Calculated properties

Cu2 S1 Se3 Sn1 Zn1 in #1, free holes
functional: r²SCAN + spin-orbit coupling
remark: The undoped crystal's own electrons and holes change the coefficient by 10 μV/K or more up to 10¹⁸ per cm³ at 300 K, up to 10¹⁹ at 600 K and up to 10²⁰ at 900 K, and the second set's often at heavier doping and lower temperature too. Those values, of which some even have their sign reversed, hang on the gap, and on giving electrons and holes the same relaxation time. r2SCAN usually makes a gap too narrow. HSE06 gives these bands a gap of 0.86 eV
(S²σ/τ)_max at T = 300 K: 15 ×10¹⁰ W/(m K² s)
(S²σ/τ)_max at T = 600 K: 43 ×10¹⁰ W/(m K² s)
(S²σ/τ)_max at T = 900 K: 69 ×10¹⁰ W/(m K² s)

Mn2 Na14 O9 in #147
functional: r²SCAN+U and HSE06
band center of the strongest IR absorption: 316 1/cm
I_IR of the strongest band: 1628 km/mol
total infrared absorption intensity: 7524 km/mol
highest longitudinal-optic (LO) polar mode frequency: 506 1/cm

NaGdO2 in I41/amd, at 300 K
functional: DFT (r2SCAN)
lattice thermal conductivity along the a axis: 6.6 W m⁻¹ K⁻¹
LTC along the b-axis: 6.6 W m⁻¹ K⁻¹
κ_lat (c axis): 5.6 W m⁻¹ K⁻¹

FeCrO3 in R-3
functional: r²SCAN+U
square root of the c-axis mean-square displacement (MSD) of Fe at 298 K: 0.064 angstrom
rms thermal displacement of Fe atoms normal to the c axis at 298 K: 0.061 angstrom
square root of the c-axis mean-square displacement (MSD) of Cr at 298 K: 0.056 angstrom
rms thermal displacement of Cr atoms normal to the c axis at 298 K: 0.053 angstrom
square root of the c-axis mean-square displacement (MSD) of O at 298 K: 0.070 angstrom
rms thermal displacement of O atoms normal to the c axis at 298 K: 0.065 angstrom

Mg1 O5 Zn4 in #156, T = 300 K
functional: DFT (r2SCAN)
median free path ℓ of the phonons that carry heat: 74 nm
v_median of heat-carrying phonons: 2.8 km s⁻¹
median phonon lifetime (heat-carrying modes): 32 ps

chalcopyrite copper aluminum ditelluride
functional: r²SCAN+rVV10 and r²SCAN
average electronic contribution to the dielectric constant: 8.59

Ba4 Fe1 O8 Ru1 in #65
functional: r²SCAN+U
formation enthalpy: -2.48 eV per atom

PbPdO2 (lead palladium oxide) in #74
functional: HSE06 + spin-orbit coupling
undoped electrical conductivity over relaxation time at 600 K: 0.00050 ×10¹⁸ per Ω m s
undoped electrical conductivity over relaxation time at 900 K: 0.020 ×10¹⁸ per Ω m s

Ru3 W1 in #194
functional: DFT (r2SCAN)
a-axis resistivity at 300 K: 37 μΩ·cm
c-axis resistivity at 300 K: 19 μΩ·cm

O6 Sr2 Te1 Zn1 in #12
functional: DFT (r2SCAN)
frequency of the strongest Raman-active phonon: 737 1/cm
percent area of the most intense Raman band: 81
Raman scattering efficiency S of the strongest mode: 830 ×10⁻⁹ per cm per sr
Raman efficiency summed over all modes: 1000 ×10⁻⁹ per cm per sr
average electronic contribution to the dielectric constant: 3.92

TmAl3C3 in P63/mmc
functional: DFT (r2SCAN)
band center of the strongest IR absorption: 534 1/cm
I_IR of the strongest band: 5623 km/mol
total infrared absorption intensity: 13340 km/mol
highest longitudinal-optic (LO) polar mode frequency: 848 1/cm

lithiotantite (LiTa3O8), T = 300 K
functional: DFT (r2SCAN)
median free path ℓ of the phonons that carry heat: 33 nm
v_median of heat-carrying phonons: 2.5 km s⁻¹
median phonon lifetime (heat-carrying modes): 10 ps

Mg1 O2 Zn1 in #122
functional: DFT (r2SCAN)
longitudinal piezoelectric e constant maximised over direction: 0.90 C m⁻²
maximum longitudinal piezoelectric strain coefficient: 6.0 pC/N
largest shear piezoelectric strain coefficient: 10.4 pC/N
absolute hydrostatic piezoelectric constant d_h: 0.0 pC/N
maximum longitudinal piezoelectric voltage coefficient: 85.5 mV m/N
max. thickness-mode k²: 5.3 %

BaSrHfSnO6 in F-43m
functional: DFT (r2SCAN)
powder d_eff: 0.04 pm/V
d_max for E(2ω) ∥ E(ω): 0.05 pm/V
refractive index n: 2.012
Miller's rule coefficient Δ: 0.001 pm/V

Mo1 N3 Y1 in #26
functional: DFT (r2SCAN)
phonon cut-off frequency ν_max: 974 1/cm
frequency of the highest longitudinal optical (LO) mode at the Γ point: 974 1/cm
average phonon frequency ⟨ω⟩: 387 1/cm
Debye temperature Θ_D based on the mean phonon frequency ⟨ω⟩: 742 K
widest phononic band gap: 58 1/cm
zero-point energy correction: 71.9 meV/atom

O6 Te1 Y2 in #19
functional: DFT (r2SCAN)
stiffness coefficient c11: 245 GPa
stiffness coefficient c12: 102 GPa
stiffness coefficient c13: 106 GPa
stiffness coefficient c22: 230 GPa
stiffness coefficient c23: 85.9 GPa
stiffness coefficient c33: 220 GPa

Mn1 O8 S2 Sr1 in #148, T = 300 K
functional: r²SCAN+U
lattice thermal conductivity along the a axis within a single 100 nm grain: 1.6 W m⁻¹ K⁻¹
grain-interior phonon thermal conductivity parallel to b at 100 nm grain size: 1.6 W m⁻¹ K⁻¹
κ_L ∥ c (within one 100 nm grain): 1.4 W m⁻¹ K⁻¹

LiSmGe in P-62m
functional: DFT (r2SCAN)
rms atomic displacement of lithium per Cartesian direction at 298 K: 0.117 angstrom
rms atomic displacement of samarium per Cartesian direction at 298 K: 0.085 angstrom
rms atomic displacement of germanium per Cartesian direction at 298 K: 0.086 angstrom

Li2SeO4·H2O in #4
functional: DFT (r2SCAN)
electronic part of the relative permittivity (ε_el): 2.34
ionic part of the relative permittivity: 2.48
refractive index n: 1.53
n_max − n_min: 0.037
below-bandgap Fresnel reflectance: 0.044
optical polarizability: 8.24 Å³ per formula unit

Co2 In1 Zr2 in #127
functional: DFT (r2SCAN)
pressure coefficient of the highest-frequency mode: 2.6 cm-1/GPa
Grüneisen parameter of the highest-frequency mode: 1.23
lowest Grüneisen parameter among modes from 50 cm-1 upward: 1.09
bulk modulus of elasticity: 122 GPa

Ge1 Pd1 Se3 in #12
functional: r²SCAN+rVV10
energy above hull (E_hull): 0.0 meV/atom
atomisation energy per atom: 3.67 eV per atom
ρ_calc: 5.65 g cm⁻³

Ga2S3 (gallium(III) sulfide) in #44
functional: DFT (r2SCAN)
energy above hull (E_hull): 0.0 meV/atom
atomisation energy per atom: 3.72 eV per atom
ρ_calc: 3.56 g cm⁻³
measured: Ga2S3 (Cc): cohesive energy = 3.92 eV per atom (heats of formation); Ga2S3 (β): density = 3.63 g/cm³ (300 K)

SrMg2MoN4 in Pmn21
functional: DFT (r2SCAN)
highest longitudinal-optic (LO) polar mode frequency: 905 1/cm

B2 LaMg in Pm-3m
functional: DFT (r2SCAN)
λ_ep: 0.62
percentage of the electron-phonon coupling constant λ from the three lowest branches: 74 %
SC transition temperature (Tc): 1.7 K
T_c (anisotropic): 1.8 K
superconducting transition temperature from the McMillan formula: 1.9 K
critical temperature T_c estimated with the Allen–Dynes equation: 2.0 K